At the DFT (r2SCAN) level, MnFe6Rh intermetallic (R-3m) shows a largest atomic magnetic moment of 3.49 μB, a μ_0M of 2.47 T, an absolute spin polarisation at the Fermi level of 52 % and an energy gain of the FM state over the most stable alternative spin configuration of 63.1 meV per magnetic atom.